Calculated properties

According to DFT-r2SCAN, Sr₂AuGe₂ (C2/m) has an unscreened intraband plasma energy of 2.58 eV, a smallest eigenvalue of the unscreened plasma frequency tensor of 1.61 eV, a lowest plasmon frequency of 12.35 eV, a solar absorptance αs (opaque) of 57 %, a daylight transmission at 10 nm thickness of 32 % and a width of the hyperbolic region of 0.00 eV.
According to DFT-HSE06, Ge(SO4)2 (C2/c) has a calculated direct band gap of 6.13 eV and a calculated fundamental gap including spin–orbit effects of 6.07 eV.
At the DFT-r2SCAN level, potassium methanoate (Cmcm) shows an energy offset between the first and second valence bands of 0.00 eV.
At the r2SCAN+rVV10 level, CsGa₃I₈ (C2/m) shows a barycentre of the filled part of the I 5p band referenced to the valence band edge Ev of -1.88 eV.
At the DFT-r2SCAN level, Hf₅Ga₂Bi (I4/mcm) shows a principal EFG component Vzz at the Ga site of 4.46 ×10²¹ V/m², a quadrupole asymmetry parameter for gallium of 0.99, an absolute value of eQV_zz/h at the gallium nucleus of 18.5 MHz, a highest nuclear quadrupole resonance frequency of gallium of 10.6 MHz, a principal EFG component Vzz at the Bi site of 6.16 ×10²¹ V/m² and a quadrupole asymmetry parameter for bismuth of 0.00.
According to r2SCAN+rVV10, Cs₄ZnO₃ (P2₁/c) has a G-modulus of 10.1 GPa, an elastic modulus (E) of 27.1 GPa, a ν of 0.34, a density of 5.24 g cm⁻³, a B of 27.5 GPa and an elastic anisotropy index Aᵁ of 0.32.
At the DFT-r2SCAN level, MgV4S8 (R-3m) shows an E_f of -1.2 eV per atom.
At the r2SCAN+rVV10 level, Cs₂TcI₅Br (I4mm) shows a Bader partial charge averaged over Cs sites of 0.83 e, a Bader partial charge averaged over Tc sites of 1.11 e, a Bader partial charge averaged over I sites of -0.44 e and a Bader partial charge averaged over Br sites of -0.55 e.
According to DFT-r2SCAN, ZrTiPdCu (P4mm) has an ε″ (interband, 0.5 eV) of 15, an ε″ (interband, 0.75 eV) of 37, an ε″ (interband, 1 eV) of 49, an ε″ (interband, 1.25 eV) of 43, an ε″ (interband, 1.5 eV) of 29 and an ε″ (interband, 2 eV) of 27.
At the DFT-r2SCAN level, Na₄ZrMo₄O₁₆ (I4₁/a) shows a Mo–O nearest-neighbor distance of 1.73 Å, a Zr–O nearest-neighbor distance of 2.22 Å and a Na–O nearest-neighbor distance of 2.32 Å.
At the DFT-r2SCAN level, TiTaW₃ (Cm) shows a Fermi-level DOS including spin-orbit effects of 0.74 per eV per atom and a cohesive energy including spin-orbit coupling of 7.04 eV per atom.
At the DFT-r2SCAN level, YbMo₆Se₈ (R3̄) shows a ρλ product along the least favorable axis of 63.7 ×10⁻¹⁶ Ω m² and a current spin polarisation P of 14 %.
According to DFT-r2SCAN, CuAg₂In₂ (C2/c) has a small-sphere absorption in water over the 400–700 nm range of 9.6 μm²/μm³ and a small-sphere absorption in water over the 700–1350 nm range of 2.2 μm²/μm³.
At the r2SCAN+rVV10 level, Tl6Se2IBr2 (C2/m) shows a calculated fundamental gap including spin–orbit effects of 0.00 eV.
At the DFT-HSE06 level, Zr₆CCl₁₄ (Cmce) shows a calculated direct band gap of 1.94 eV and a calculated fundamental gap including spin–orbit effects of 1.91 eV.
At the r2SCAN+U+rVV10 level, TlFeBr₅ (P1̄) shows an effective mass of holes in a direction inclined at 18° to [110] of 3.4 m0, an effective mass of holes in a direction inclined at 21° to [11̄1] of 6.3 m0 and a hole effective mass at 16° from the c* axis of 8.9 m0.
At the DFT-r2SCAN level, Y₂Ni₃IrGa₄ (P4̄m2) shows a small-sphere absorption in water over the 400–700 nm range of 21 μm²/μm³ and a small-sphere absorption in water over the 700–1350 nm range of 5.7 μm²/μm³.
According to r2SCAN+U+rVV10, Cs₂PbCrBr₆ (I4/mmm) has a principal EFG component Vzz at the Cs site of -0.62 ×10²¹ V/m², a quadrupole asymmetry parameter for cesium of 0.00, an absolute value of eQV_zz/h at the cesium nucleus of 0.052 MHz, a highest nuclear quadrupole resonance frequency of cesium of 0.011 MHz, a principal EFG component Vzz at the Pb site of 15.2 ×10²¹ V/m² and a quadrupole asymmetry parameter for lead of 0.00.
According to DFT-r2SCAN, ScZnAlSn (Pmmm) has a Sc 3d orbital occupancy per atom of 2.3, an occupied Sc 3d band centre relative to EF of -2.15 eV, a Zn 3d orbital occupancy per atom of 10, an occupied Zn 3d band centre relative to EF of -7.82 eV, an Al 3p orbital occupancy per atom of 2.4 and an occupied Al 3p band centre relative to EF of -3.80 eV.
At the r2SCAN+U+rVV10 level, K₃VCl₆ (P2₁/c) shows a V–Cl nearest-neighbor distance of 2.39 Å and a K–Cl nearest-neighbor distance of 2.99 Å.
According to DFT-r2SCAN, RbPdF₅ (Imma) has a me* along a of 0.58 m0, a conduction-band effective mass along b of 15 m0 and a c-axis electron effective mass of 25 m0.
According to DFT-r2SCAN, β-ZrPt has an elastic constant C11 of 188 GPa, an elastic constant C12 of 173 GPa and an elastic constant C44 of 31.1 GPa.
At the DFT-r2SCAN level, LaTiIr₂Zn (I4̄m2) shows a Drude plasma energy ħΩ_p of 3.22 eV, a root mean square (RMS) electron velocity on the Fermi surface of 4.09 ×10⁵ m/s, an electrical resistivity times electron MFP of 20.3 ×10⁻¹⁶ Ω m², a minimum plasma frequency of 3.12 eV, a maximum plasma frequency of 3.26 eV and a ρλ product along the best axis of 19.8 ×10⁻¹⁶ Ω m².
At the r2SCAN+rVV10 shifted to the HSE06 gap level, LiSn₂BrCl₄ (C2/m) shows an energy at which direct absorption first reaches 1 per micrometre of 3.48 eV, a calculated offset of the absorption onset above the band gap of 0.05 eV, an energy at which direct absorption first reaches 10 per micrometre of 3.87 eV, a direct contribution to the absorption coefficient at 589 nm of 0.00 per μm and a maximum theoretical PV efficiency for a 0.5-micrometer-thick absorber (direct absorption only) of 1.4 %.